Simulation summary

Compound  Symmetry  Case  Functional  Remark  Result
monoclinic ZrO2  P21/c  defect pair of Mg substituting for Zr and Y substituting for Zr, charge 0, spin 1/2, about C1 symmetry, nucleus: Zr with 7 O at 2.06 to 2.32 Å, 2.32 Å from the atom with the most spin  r2SCAN on HSE06 geometries  the sign means little, as η is near 1  quadrupole interaction constant eQV_zz/h for zirconium-91 -36.8 MHz
ZrHfO4  Pc  defect pair of La substituting for Zr and La substituting for Zr, polar orthorhombic phase, Hf and Zr in alternate (001) planes, charge -1, spin 1/2, about C1 symmetry, nucleus: Zr with 7 O at 2.02 to 2.28 Å, 2.12 Å from the atom with the most spin  DFT-HSE06  this charge is never the stable one  quadrupole interaction constant eQV_zz/h for zirconium-91 39.7 MHz; electric field gradient asymmetry parameter 0.77; atomic spin population (Voronoi partitioning) -0.013 electrons; s-orbital spin population in the atom's PAW sphere -0.003 electrons; d-orbital spin population in the atom's PAW sphere -0.010 electrons